Calculated properties

| Crystal | Functional | Shortest bond from adsorbate Ti to surface N [Å] | Shortest bond from adsorbate Ti to surface Ti [Å] | Shortest bond from adsorbate N to surface Ti [Å] | Longest Ti-N bond length within the adsorbate [Å] | Longest C-N bond length within the adsorbate [Å] |
|---|---|---|---|---|---|---|
| Ti(N(CH3)2)2N adsorbed on N/Ti-terminated TiN(100) | rev-vdW-DF2 | 1.97 | 2.74 | 1.89 | 2.09 | 1.47 |